Computed values

r2SCAN meta-GGA gives Ti5NaO8 (C2/m, #12) a magnetic moment per atom of 0.09 μB per atom.
r2SCAN meta-GGA gives Bi3Au5ReSb9 (P-3, #147) a magnetic moment per atom of 0.00 μB per atom.
r2SCAN meta-GGA gives ordered BeGe0.4Si0.6N2 (Pna21, #33) a magnetic moment per atom of 0.00 μB per atom.
r2SCAN meta-GGA gives SmKP2S6 (P21, #4) (remark: 4f moments left out) a magnetic moment per atom of 0.00 μB per atom.
r2SCAN meta-GGA predicts that Ca3HgO2(O2)2 (C2) has a magnetic moment per atom of 0.00 μB per atom.
r2SCAN meta-GGA gives NiGe64 (R-3m) a magnetic moment per atom of 0.00 μB per atom.
r2SCAN meta-GGA predicts that Nb2PSe2 (R-3m, #166) (remark: the magnetic order is undecided) has a magnetic moment per atom of 0.04 μB per atom.
r2SCAN meta-GGA predicts that Cu7Si2 (C2/c, #15) has a magnetic moment per atom of 0.00 μB per atom.
r2SCAN meta-GGA gives Y3ScGa4O12 (Ia-3) a magnetic moment per atom of 0.00 μB per atom.
r2SCAN meta-GGA predicts that Pd8Fe3 (C2/m, #12) has a magnetic moment per atom of 1.11 μB per atom.
r2SCAN+rVV10 predicts that parkerite (Bi2Ni3S2) has a magnetic moment per atom of 0.00 μB per atom.
r2SCAN meta-GGA gives Rb7LiSi8 (Pa-3) a magnetic moment per atom of 0.00 μB per atom.
r2SCAN meta-GGA predicts that Li3Ga7Ge6N16 (P63) has a magnetic moment per atom of 0.00 μB per atom.
r2SCAN meta-GGA gives CuSr (P63/mmc, #194) a magnetic moment per atom of 0.00 μB per atom.
r2SCANh predicts that Ga14ZnGeN16 (P-4m2, #115) has a magnetic moment per atom of 0.00 μB per atom.
r2SCAN meta-GGA predicts that Co2PaSi2 (I4/mmm, #139) has a magnetic moment per atom of 0.23 μB per atom.
r2SCAN meta-GGA gives Ir6Zr2B (Fm-3m, #225) a magnetic moment per atom of 0.00 μB per atom.
r2SCAN meta-GGA predicts that KTa11B4Bi2 (Pmmm) has a magnetic moment per atom of 0.00 μB per atom.
r2SCAN meta-GGA gives Ti2NF2 (P-3m1) a magnetic moment per atom of 0.00 μB per atom.
r2SCAN meta-GGA predicts that Zr3HgPbB4Bi (P3m1) has a magnetic moment per atom of 0.00 μB per atom.
DFT (PBEsol) predicts that Na3C2As (R-3m, #166) has a magnetic moment per atom of 0.00 μB per atom.
HSE06 hybrid DFT gives Pb15Zr16O48Te (C2, #5) a magnetic moment per atom of 0.00 μB per atom.
r2SCAN+rVV10 predicts that CuGaSiTe2Se2 (C2) has a magnetic moment per atom of 0.00 μB per atom.
r2SCAN meta-GGA predicts that La4Y8Ni8Cu4Si20SeS3 (Fmm2) has a magnetic moment per atom of 0.00 μB per atom.
r2SCAN meta-GGA predicts that Zr3Sc5La2C2N8 (Cm, #8) has a magnetic moment per atom of 0.00 μB per atom.
r2SCAN+U gives Ni7Al2O10 (Pmma) a magnetic moment per atom of 0.00 μB per atom.
r2SCAN meta-GGA predicts that MoScGe (I4/mmm, #139) has a magnetic moment per atom of 0.00 μB per atom.
r2SCAN+rVV10 gives RbGe4Nb16Te16 (Pm, #6) a magnetic moment per atom of 0.00 μB per atom.
r2SCAN meta-GGA predicts that CaN9 (I422) has a magnetic moment per atom of 0.00 μB per atom.
r2SCAN+D4 predicts that Al4LiFrSb2Te4 (P1, #1) has a magnetic moment per atom of 0.00 μB per atom.
r2SCAN meta-GGA gives Ga8Ru3Ba2 (C2/m, #12) a magnetic moment per atom of 0.00 μB per atom.
r2SCAN meta-GGA predicts that Ti9C7Bi2 (P-3m1, #164) has a magnetic moment per atom of 0.00 μB per atom.